Simulation summary

Calculations on ordered Ti0.5Zr0.5S2 (No. 156) (-1.5% strain applied along the [11-20] axis) with PBE+D3(BJ) yield an avg. transverse strain ε_T of 0.278 %.

Calculations on CoNiO4 (R-3m) (-1.5% uniaxial strain along [11-20]) with PBE+D3(BJ) yield an avg. transverse strain ε_T of 0.398 %.

With DFT (PBE), we obtain for ordered W0.5Mo0.5N (No. 164) (+0.5% strain applied along the [0001] axis) an avg. transverse strain ε_T of -0.129 %.

With DFT (PBE), we obtain for RuNaO2 (No. 166) (-4.5% strain applied along the [0001] axis) an avg. transverse strain ε_T of 1.787 %.

With DFT (PBEsol), we obtain for tetragonal lanthanum oxide fluoride (No. 129) (-3.6% strain applied along the [110] axis) an avg. transverse strain ε_T of 0.935 %.

With DFT (PBE), we obtain for ordered LaW0.5Mo0.5N3 (No. 25) (+2.4% strain applied along the [010] axis) an avg. transverse strain ε_T of -1.634 %.

Calculations on zinc silicon nitride (No. 156) (+0.8% strain applied along the [1-100] axis) with DFT (PBEsol) yield an avg. transverse strain ε_T of -0.197 %.

With DFT (PBEsol), we obtain for ordered InP0.5As0.5 (No. 115) (+0.75% strain applied along the [001] axis) an avg. transverse strain ε_T of -0.256 %.

Calculations on CdZnSeTe (P3m1) (+2.4% uniaxial strain along [11-20]) with DFT (PBEsol) yield an avg. transverse strain ε_T of -0.798 %.

Calculations on ReCl6 (R-3) (-3% uniaxial strain along [0001]) with r2SCAN+rVV10 yield an avg. transverse strain ε_T of 0.681 %.

Calculations on Co4Rh (No. 166) (+0.5% strain applied along the [0001] axis) with DFT (PBEsol) yield an avg. transverse strain ε_T of -0.109 %.

Calculations on VNb3Ta2N6 (No. 156) (+2% strain applied along the [1-100] axis) with DFT (PBEsol) yield an avg. transverse strain ε_T of -0.432 %.

With DFT (LDA), we obtain for WC-type niobium(III) nitride (-0.5% strain applied along the [0001] axis) an avg. transverse strain ε_T of 0.093 %.

With DFT (r2SCAN), we obtain for NiAs-type CuSn (-0.5% strain applied along the [0001] axis) an avg. transverse strain ε_T of 0.113 %.

With DFT (PBEsol), we obtain for ordered LiTa0.5Nb0.5O3 (No. 148) (+1% strain applied along the [11-20] axis) an avg. transverse strain ε_T of -0.215 %.

With DFT (r2SCAN), we obtain for CrSi2 (P6422) (-2.4% uniaxial strain along [0001]) an avg. transverse strain ε_T of 0.554 %.

With DFT (PBEsol), we obtain for ordered Ga0.625Al0.375N (No. 156) (+0.5% strain applied along the [1-100] axis) an avg. transverse strain ε_T of -0.123 %.

With DFT (PBE), we obtain for kesterite copper zinc tin sulphide (-0.8% strain applied along the [001] axis) an avg. transverse strain ε_T of 0.303 %.

With DFT (PBEsol), we obtain for KTiPCl (R3m) (-4.5% uniaxial strain along [0001]) an avg. transverse strain ε_T of 1.539 %.

Calculations on zirconium(IV) oxide (No. 137) (-2.25% strain applied along the [110] axis) with DFT (PBEsol) yield an avg. transverse strain ε_T of 0.525 %.

Calculations on MoV2TaO6 (No. 146) (-1% strain applied along the [0001] axis) with DFT (PBE) yield an avg. transverse strain ε_T of 0.446 %.

Calculations on BiBaLi (No. 189) (-1% strain applied along the [0001] axis) with DFT (PBE) yield an avg. transverse strain ε_T of 0.352 %.

Calculations on silicon(IV) oxide (No. 180) (+0.5% strain applied along the [0001] axis) with DFT (PBE) yield an avg. transverse strain ε_T of -0.204 %.

With DFT (PBEsol), we obtain for thallium gallium ditelluride (No. 140) (-4.5% strain applied along the [001] axis) an avg. transverse strain ε_T of 1.459 %.